At the r2SCAN+rVV10//rev-vdW-DF2 level, an adlayer of NH2 on Si-terminated TaSi2(10-12) (1.53 nm² cell) (remark: not checked against measurements; the surface itself rearranges; lies above a mixture of thinner and denser layers in rev-vdW-DF2) shows a mean formation energy per adsorbate (13.8 per nm², against NH3(g) and H2(g)) of -0.43 eV.
At the r2SCAN+rVV10 level, Ge-doped zinc-blende Zn0.67Mg0.33O (2.08% of cation sites) with 2.08% compensating cation vacancies (σ = 0, single SQS configuration, Zn30Mg16GeO48) shows an effective coordination number of Zn of 3.9, a mean bond length of Zn of 1.968 Å, an effective coordination number of Mg of 4.0, a mean bond length of Mg of 1.956 Å, an effective coordination number of Ge of 4.0 and a mean bond length of Ge of 1.772 Å.
At the DFT-LDA level, the polar Pca2₁ phase of ZrO2 with 6.25 cat.% Ce ((001) film, +1% biaxial strain, Zr30Ce2O64 SQS cell, homogeneous polarization switching via the tetragonal phase) (remark: not checked against measurements) shows a switching barrier of 33.0 meV per formula unit, an energy of the reversed state relative to the start, with the dopants left in place of 2.5 meV per formula unit and a spontaneous polarization (half the charge switched along c) of 50.5 μC/cm².
According to r2SCAN+rVV10//rev-vdW-DF2, the bond scission step Si(CH3)2(OC(CH3)(CHC(CH3)(O)))(ad) → Si(CH3)(OC(CH3)(CHC(CH3)(O)))(ad) + CH3(ad) at the (110) face of Mo (remark: not checked against measurements) has a reaction energy (each species adsorbed separately) of -0.47 eV.
According to DFT (r2SCAN), an O vacancy in amorphous In-Ga oxide (In:Ga = 1:2) (180-atom sample no. 7) (remark: a learned potential made the glass; not checked against measurements; the RPA puts such levels lower in energy) has a transition level below conduction band (+2/0, between each charge's most stable site) of -0.29 eV.
According to hybrid DFT (HSE06), the vacancy–H complex (V_N–H_i) in beta-Si3N4 (charge +1, spin 1/2, on the N site with 3 Si at a mean 1.73 Å, about Cs symmetry, nucleus: Si with 1 H at 1.54 Å and 3 N at 1.70 to 1.71 Å, 3.38 Å from the atom with the most spin) (remark: this charge is never the stable one; the isotropic part lacks core polarization) has a principal ²⁹Si hyperfine value (smallest in size) of -227 MHz, a principal ²⁹Si hyperfine value (middle in size) of -228 MHz and a principal ²⁹Si hyperfine value (largest in size) of -298 MHz.
At the HSE06 on r2SCAN geometries level, an O atom (neighbours Ga at 1.86 Å (which has 4 O), In at 2.13 Å (6 O), In at 2.18 Å (5 O); 3.17 Å from the defect) at an O vacancy (charge +1; the missing O was bonded to 1 In, 2 Ga and 1 Zn; nearest metals Ga at 1.8 Å, Ga at 2.3 Å, In at 2.3 Å, Zn at 2.8 Å and Ga at 3.4 Å) in amorphous InGaZnO_x (In/Ga/Zn molar ratio 2/3/1) (remark: not checked against measurements; a learned potential made the glass; this form is never the stable one in HSE06) shows an isotropic ¹⁷O hyperfine coupling of -24.8 MHz, a principal ¹⁷O hyperfine value (smallest in size) of -14.9 MHz, a principal ¹⁷O hyperfine value (middle in size) of -15.1 MHz and a principal ¹⁷O hyperfine value (largest in size) of -44.3 MHz.
At the RPBE//r2SCAN+rVV10 level, the reaction Zr* + 4 F* + CH3CN(g) → Zr vacancy + ZrF4(CH3CN)(g) at a top Zr atom (originally bonded to 6 F) on (100)-oriented β-ZrF4 surface (in-plane supercell area: 1.54 nm2) (remark: not checked against measurements) shows an overall reaction energy per atom removed of 0.18 eV.
According to DFT (r2SCAN), an O atom (bonded to 4 Zn; 3.10 Å from the defect) at an O vacancy (charge 0; the missing O was bonded to 2 In and 2 Zn; nearest metals In at 1.4 Å, Zn at 2.1 Å, In at 2.7 Å, Zn at 3.2 Å and Zn at 3.3 Å) in amorphous indium-zinc oxide (1:3 In:Zn) (remark: such values missed their lab check; a learned potential made the glass; includes a lasting rearrangement of the glass) has a quadrupole coupling C_Q of ¹⁷O of 3.31 MHz and a field-gradient asymmetry η of 0.34.
At the r2SCAN+rVV10 level, (1,3-cyclohexadiene)(p-cymene)ruthenium adsorbed on a full inhibitor layer of (dimethylamino)trimethylsilane (bound by SiMe3(NMe2) → SiC5H14N* + ½ H2; 1.9 per nm²) on bare (0001) face of ruthenium (1.57 nm² periodic slab model) (remark: not checked against measurements) shows a molecular adsorption energy (negative if bound) of -0.58 eV.
According to DD-r2SCAN, the H–H complex (H_i–H_i) in β-Ga2O3 (C2/m) (minimum-energy configuration at every charge state) (remark: the pair may not be bound; not checked against measurements) has a lowest principal value of the elastic dipole (positive if it expands the crystal) (charge +2, Fermi level at the valence band top) of 4.5 eV, a middle principal value of the elastic dipole (positive if it expands the crystal) (charge +2, Fermi level at the valence band top) of 6.9 eV and a highest principal value of the elastic dipole (positive if it expands the crystal) (charge +2, Fermi level at the valence band top) of 10.0 eV.
At the r2SCAN-D4//ωB97X-D3(BJ) level, gaseous BaI (name: barium monoiodide) (remark: not checked against measurements; the neutral has a lower form) shows a vertical ionization energy of 4.88 eV and an adiabatic electron affinity of 0.92 eV.
According to HISS, a Co-for-Hf substitution in ordered Hf0.5Zr0.5O2 (Pc) (total magnetic moment 4 μB for q = -1 and 3 μB for q = -2) (remark: from an extrapolated curve; such barriers missed their lab check, and real ones can be far lower) has a classical capture barrier from the configuration-coordinate curves (electron capture at charge -1) of 2.00 eV.
According to CCSD(T)//ωB97X-D3(BJ), the gas-phase dissociative electron attachment e⁻ + Al(iPr)Cl → AlCl⁻ + iPr (remark: not checked against measurements) has a thermochemical threshold energy at 0 K of 0.90 eV.
According to rev-vdW-DF2//r2SCAN+rVV10, AlCl3 on the pristine trigonal α-quartz SiO2 (0001) surface closed by siloxane bridges (intact molecule, surface coverage 0.70 nm^-2) (remark: not checked against measurements; counts from the monomer, though the vapour can be largely dimers) has an adsorption energy (negative if bound) of -0.59 eV.
At the r2SCAN + T-matrix and Boltzmann transport level, Sb on P's site in zinc-blende BP (F-43m) (neutral, 1e20 defects/cm³, 300 K, relaxation-time approximation) (remark: this method missed its lab check) shows a phonon frequency (below which 50% of the heat is carried) of 6.1 THz and a phonon mean free path (below which 50% of the heat is carried) of 90 nm.
At the ωB97M(2)//PBE0-D3(BJ) level, the gas-phase reaction SiHMe(OEt)2 → SiH(OEt)2 + Me shows a bond dissociation enthalpy at 298 K of 403.7 kJ/mol.
According to hybrid DFT (HSE06), C_i near the SiO2/4H-SiC(11-20) interface (0.9 Å into the 4H-SiC from interface 1, bonded to 1 C + 2 Si at charge +2, bonded to 1 C + 3 Si at charge -2) (remark: one site in one model; a lower state of another sort isn't counted; the defect moves or rebonds away from this site; this method missed its lab check) has an effective correlation energy U (charge +1) of 0.83 eV and an effective correlation energy U (charge 0) of 3.08 eV.
According to PBE0-D3(BJ), the gas-phase reaction GaH3 → GaH + H2 has a magnitude of the transition state's imaginary frequency of 1206 cm-1, a shortest Ga-H distance in the transition state (breaking bond) of 1.543 Å, a longest Ga-H distance in the transition state (breaking bond) of 1.804 Å and a H-H distance in the transition state (forming bond) of 1.469 Å.
According to optB88-vdW//rev-vdW-DF2, the cyclo[C(CH2CH3)CH2CH2CHCH] surface species on rhodium (211) (remark: the same calculation in rev-vdW-DF2 missed its lab check) has a formation energy (against CH4(g) and H2(g)) of 4.08 eV.
According to r2SCAN+rVV10, a surface Pd atom (bonded to 9 Pd, and to O of the adsorbate; 0.1 Å above the adsorbate-free surface's top heavy atom) beside the adsorbed product of the step MoO2Cl2 → MoO2Cl* + Cl* on adsorbate-free Pd (111) facet (adsorbate coverage of 0.95 per nm²) (remark: the product may have lower forms) has a shortest bond length Pd-Pd of 2.71 Å, a longest bond length Pd-Pd of 2.84 Å and a bond length Pd-O (to the adsorbate) of 2.28 Å.
According to TASK on r2SCAN geometries, Te-doped Si3Ge (P-4m2, 6.25% of Ge sites substituted, 7.5×10²⁰ cm⁻³) (periodically doped ordered alloy, neutral impurities, r2SCAN cell parameters from before doping, excluding SOC) (remark: the same calculation in HSE06 missed its lab check; the sampled k-points may miss some valleys) has an optical effective mass (undoped host with as many electrons in jellium) of 0.451 m_e and a unscreened plasma energy (undoped host with as many electrons in jellium) of 2.15 eV.
According to CCSD(T) with measured sublimation enthalpies and rev-vdW-DF2's formation energy of the solid, the reaction TaCp(CO)4(g) + 3 Al(CH3)3(g) → Al3Ta(s) + CpH(g) + 5/2 C2H4(g) + 4 CO(g) + 4 CH4(g) has a reaction enthalpy at 298 K of 1.14 eV.
According to PBEsol on HSE06 geometries, interstitial O next to interstitial O in bixbyite In2O3 (Ia-3) (charge +1, spin 1/2, about C1 symmetry, nucleus: In with 6 O at 2.09 to 2.23 Å, 2.2 Å from the atom with the most spin) has a quadrupole coupling eQVzz/h of ¹¹⁵In of 202 MHz and a net spin on the atom (in its Voronoi cell) of -0.002 electrons.
At the RPBE on r2SCAN geometries level, Ru migration by the vacancy mechanism in HfN (Fm-3m) (on N's site, paired with a vacancy of N) (remark: not checked against measurements) shows a solute-vacancy binding energy (positive if they attract) of 0.03 eV.
According to rev-vdW-DF2, the reaction SiH2N(C(CH3)(NCH(CH3)2))(CH(CH3)2)* → iPr-amd* + SiH2* on Ni-terminated δ-Ni2Si(100) (axes b < a < c) (iPr-amd: N,N'-diisopropylacetamidinate) has a N-Si distance in the transition state (breaking bond) of 2.57 Å, a magnitude of the transition state's imaginary frequency (rigid slab) of 30 cm-1, a net Bader charge on the adsorbate in the transition state of 0.02 e and a zero-point correction to the forward barrier of -0.04 eV.
At the hybrid DFT (HSE06) level, O at an interstitial site in cubic AlSb (chemical potentials referenced to the elemental phases) (remark: a lower state may be missing; not checked against measurements) shows a formation energy with Fermi level in mid gap of -2.15 eV, a most stable charge with Fermi level in mid gap of -2 e, a formation energy with Fermi level at valence band top (charge 0) of -1.70 eV and a formation energy with Fermi level at valence band top (charge -2) of -0.39 eV.
At the B2GP-PLYP-D3(BJ)//ωB97X-D3(BJ) level, the gas-phase electron-impact dissociative ionization e + TaOCl → TaO⁺ + Cl + 2e (remark: not checked against measurements; a ground state's spin is unsure; lacks the spin-orbit correction) shows a thermochemical threshold energy at 0 K of 12.34 eV.
At the PBEsol ΔSCF on HSE06 geometries level, a Zn atom (bonded to 2 O at 1.92 to 2.04 Å and 1 In at 2.60 Å; 1.5 Å from the defect's centre; 2.5 Å into the amorphous In3GaZn2O8 from the interface) at an O vacancy (charge 0; 2.8 Å into the amorphous In3GaZn2O8 from the interface) in a stack of amorphous In3GaZn2O8 capped with amorphous Al2O3 (remark: atoms' shifts narrowly missed their lab check; one small model of the interface; includes a wider rearrangement of the stack) shows a core-level Zn 2p binding-energy shift (relative to the mean line inside the amorphous In3GaZn2O8 without the defect) of 0.11 eV, an initial-state part of the Zn 2p shift (relative to the mean line inside the amorphous In3GaZn2O8 without the defect) of 0.74 eV and a final-state (screening) part of the Zn 2p shift (relative to the mean line inside the amorphous In3GaZn2O8 without the defect) of -0.63 eV.
According to LAK on r2SCAN geometries, a Ga atom (bonded to 4 O at 1.81 to 1.90 Å) in amorphous InGaZnO_x (In/Ga/Zn molar ratio 1/1/2) (defect-free, melt-quenched sample 2) (remark: such values missed their lab check; a learned potential made the glass) has a quadrupole coupling C_Q of ⁷¹Ga of -23.3 MHz.
According to r2SCAN ΔSCF, an O atom (neighbours Ga at 1.78 Å (which has 4 O), Zn at 1.89 Å (4 O), Zn at 1.96 Å (6 O); 3.32 Å from the defect) at an O vacancy (charge +2; the missing O was bonded to 1 Ga and 2 Zn; nearest metals Ga at 2.0 Å, Ga at 3.0 Å, Zn at 3.0 Å, Zn at 3.0 Å and Ga at 3.1 Å) in amorphous InGaZnO4 generated with a cooling rate of 270 K/ps (remark: not checked against measurements; a learned potential made the glass; includes a lasting rearrangement of the glass; without the cell's charged background, about 0.2 eV higher per unit of positive charge) has a core-level O 1s binding-energy shift (relative to its element's mean in the defect-free film) of 0.48 eV.
According to DFT (r2SCAN), the B–H complex (B_Al–H_i) in w-AlN (charge +1, Cs symmetry, atom: the defect's H, with 1 N as neighbours) has a distance H···N (to the nearest acceptor that the N-H faces) of 2.35 Å, a distance N···N (to the nearest acceptor that the N-H faces) of 3.21 Å and an angle N-H···N (to the nearest acceptor that the N-H faces) of 143 degrees.